## cubic La2O3 [Ia-3], N on O's site
DD-RSH-CAM results
remark: this method missed its lab check on levels
zero-phonon energy for hole capture at a centre of charge -1: 3.31 eV
dFC (hole capture, initial charge state -1): 1.06 eV
⟨ħω⟩ (h⁺ capture, initial q = -1): 46 meV
lower limit of the Huang-Rhys parameter for hole capture at q = -1: 23.1
classical barrier for nonradiative hole capture in charge state -1: 1.19 eV
Eem (radiative h⁺ capture, initial charge -1): 2.25 eV